First-principles data

compound, case, method, remark, equilibrium charge state over the entire bandgap of amorphous InGaZnO4 [e]
C on O's site with added F near the interface of amorphous SiO2 on amorphous InGaZnO4, 5.4 Å into the amorphous InGaZnO4 from interface 1, r2SCAN, one site in one model; shallow levels aren't counted; includes a wider rearrangement of the stack, 5